radium strontium thorium oxide Ra3SrTh2O8 (Cm) / r²SCAN / formation energy -3.28 eV/atom
Eu2NBr (P63/mmc) / r²SCAN / formation energy -1.60 eV/atom
Rb2FeO3 (C2/m) / r2SCAN+U / formation energy -1.47 eV/atom
PdBe2 (Pnma) / r²SCAN / formation energy -0.34 eV/atom